Calculated properties

an intermediate of the gas-phase ligand exchange Cu(hfac)(vtms) + BH3 → CuH(vtms) + BH2OC(CF3)(CHC(CF3)(O)) (singlet, with both the old and the new bonds; hfac: hexafluoroacetylacetonate, vtms: vinyltrimethylsilane, SiC5H12) was studied in ωB97X-D3(BJ), where its r_Cu–O (bond cleaved in the reaction) equals 2.08 Å, its Mayer bond order of the Cu–O bond broken in the reaction equals 0.28, its r_B–H (bond cleaved in the reaction) equals 1.27 Å, its Mayer bond order of the B–H bond broken in the reaction equals 0.63, its d(Cu–H) for the bond formed by the reaction equals 1.74 Å and its Mayer bond order (MBO) of the Cu–H bond created during the reaction equals 0.33. Within ωB97X-D3(BJ), the pre-reactive complex of HN(CH3)2 and Cu(acac)2 on the gas-phase protolysis path eliminating acacH to give Cu(N(CH3)2)(acac) (doublet; Hacac: acetylacetone (enol), acac: acetylacetonate) is found to have a r_Cu–O (bond cleaved in the reaction) of 1.95 Å, a Mayer bond order of the Cu–O bond broken in the reaction of 1.09, a r_H–N (bond cleaved in the reaction) of 1.01 Å, a Mayer bond order of the H–N bond broken in the reaction of 0.96, a d(Cu–N) for the bond formed by the reaction of 2.30 Å and a Mayer bond order (MBO) of the Cu–N bond created during the reaction of 0.19.